DFT results

Compound & Space group & Theory & Formation energy per atom [eV atom⁻¹] \\
\hline
La₂N₄NaPa & Fmm2 & r2SCAN meta-GGA & -1.4 \\
C₂₆H₁₆CuN₄O₄ & P1̄ & r2SCAN+rVV10 & -0.1 \\